Calculated properties

Calculations on a Hf atom (in C6H19HfInN3O2; bonded to O and 3 N) of the adsorbed product of the step In-O-H* + Hf(NMe2)4 → In-O-Hf(NMe2)3* + HNMe2 (earlier: InMe3 binds at O-H and loses Me as CH4, then H2O replaces the grafted group's Me with OH, releasing CH4 (twice)) on α-cristobalite SiO₂(101) with 4.9 Q³ silanols/nm² (0.61 nm⁻² coverage) with r2SCAN+rVV10 (remark: the product may have lower forms) yield a bonded Hf–O distance of 1.93 angstrom, a shortest Hf–N bond of 2.00 angstrom, a maximum Hf–N bond length of 2.16 angstrom and a vertical position with respect to the top non-H surface atom prior to adsorption of 2.6 angstrom.